crystal, case, method, remark, initial-state contribution to the Zn 1s binding energy shift from the average over Zn atoms in the defect-free film [eV], change in the atom's initial-state Zn 1s binding energy on introducing the defect [eV]
amorphous InGaZnO4 of low density (5.24 g/cm³), "Zn atom (bonded to 4 O; 3.55 Å from the defect) at interstitial H (charge -1; as H on metal; nearest metals Ga at 1.6 Å, Zn at 1.8 Å, Ga at 3.0 Å, Zn at 3.2 Å and Ga at 3.3 Å)", r²SCAN, "not checked against measurements; a learned potential made the glass; usually not the lowest form at this charge; without the cell's charged background, about 0.2 eV higher per unit of positive charge; with the core hole its sign may differ", -0.04, 0.03